DFT results

## GaAl<sub>3</sub>N<sub>4</sub> [P-4m2]
TASK results
remark: doubtful
orientationally averaged effective hole mass (harmonic average): 0.685 m_e

## Bi<sub>2</sub>S<sub>3</sub>, nanosheet, +1.5% uniaxial strain along a shortest lattice vector
GGA-PBEsol results
remark: doubtful
orientationally averaged effective hole mass (harmonic average): 1.644 m_e

## SbGa<sub>3</sub>O<sub>6</sub> [R3]
GGA-PBEsol results
orientationally averaged effective hole mass (harmonic average): 1.739 m_e

## CdPTe<sub>3</sub> [C2/m], +3.6% biaxial strain in the (001) plane, other dimensions held
PBEsol+D3(BJ) results
remark: doubtful: the gap is so narrow that the bands may be inverted
orientationally averaged effective hole mass (harmonic average): 0.464 m_e

## YPdInO4 [I4mm]
r²SCAN results
remark: doubtful
orientationally averaged effective hole mass (harmonic average): 1.786 m_e

## Mo<sub>4</sub>SSe<sub>7</sub> [Pm], +1% uniaxial strain along [100]
rVV10 results
orientationally averaged effective hole mass (harmonic average): 0.936 m_e
E(ε) − E(0): 0.978 meV atom⁻¹
axial stress under uniaxial loading (tensile positive): 1.484 GPa

## Al<sub>2</sub>AsSb [R3m]
GGA-PBE results
orientationally averaged effective hole mass (harmonic average): 0.180 m_e
Hill-averaged shear modulus G<sub>H</sub>: 34.06 GPa
modulus of elasticity (Hill average): 84.83 GPa
elastic modulus C<sub>11</sub>: 105.4 GPa
elastic modulus C<sub>12</sub>: 32.23 GPa

## BeLa<sub>2</sub>Sb<sub>2</sub>Te [P-6m2]
rev-vdW-DF2 results
orientationally averaged effective hole mass (harmonic average): 0.439 m_e

## KAu<sub>3</sub>S<sub>2</sub> [C2/m]
GGA-PBE results
orientationally averaged effective hole mass (harmonic average): 1.997 m_e

## TaNbO<sub>5</sub> [Cm]
AM05 results
orientationally averaged effective hole mass (harmonic average): 2.161 m_e

## Ge<sub>3</sub>N<sub>4</sub> [P31c], +4.5% biaxial strain in the (0001) plane
GGA-PBE results
remark: doubtful
orientationally averaged effective hole mass (harmonic average): 1.277 m_e

## Ga<sub>3</sub>P<sub>2</sub>As [P3m1]
PW91 results
orientationally averaged effective hole mass (harmonic average): 0.171 m_e

## cubic perovskite BaSnO<sub>3</sub>
DFT-LDA results
remark: doubtful
orientationally averaged effective hole mass (harmonic average): 0.994 m_e

## SnSiO<sub>4</sub> [C2], +2.4% biaxial strain in the (010) plane, other dimensions held
PBE+D3(BJ) results
orientationally averaged effective hole mass (harmonic average): 4.481 m_e
average in-plane stress (tensile positive): 1.491 GPa

## Al<sub>2</sub>CS [R3m], -3.6% biaxial strain in the (0001) plane, other dimensions held
r²SCAN+D3(BJ) results
remark: doubtful
orientationally averaged effective hole mass (harmonic average): 0.533 m_e

## Y2STe2 [P-6m2]
GGA-PBE results
orientationally averaged effective hole mass (harmonic average): 0.245 m_e
Hill-averaged shear modulus G<sub>H</sub>: 16.06 GPa
modulus of elasticity (Hill average): 43.29 GPa
elastic modulus C<sub>11</sub>: 74.50 GPa
elastic modulus C<sub>12</sub>: 53.92 GPa